Task: estimate the r2SCAN result for matlockite-type strontium chloride fluoride (at T = 600 K).
Answer: lattice component of thermal conductivity (κl) 1.6 W m⁻¹ K⁻¹, κ_lat without phonon-isotope scattering 1.6 W m⁻¹ K⁻¹, lattice thermal conductivity at a grain size of 100 nm 1.4 W m⁻¹ K⁻¹, lattice thermal diffusivity 0.79 mm²/s, CV/V 2.06 MJ/(m³ K) and heat-capacity-weighted mean anharmonic linewidth relative to frequency (%) 5.5